Simulation summary

SrPt₂Al₉ (P6/mmm) was studied in HSE06 hybrid DFT, where its calculated energy gap equals 0.0 eV.
ordered Cd₀.₁₂₅Hg₀.₃₇₅Zn₀.₅Se (P3m1) was studied in TASK, where its calculated energy gap equals 0.8 eV.